DFT results

LiSiBO4 (I-4) was studied in r²SCAN, where its strongest Raman line equals 522 cm-1, its strongest Raman line percent of area equals 69, its strongest Raman line efficiency equals 43 ×10⁻⁹ per cm per sr, its total Raman efficiency equals 62 ×10⁻⁹ per cm per sr and its mean electronic permittivity equals 2.61.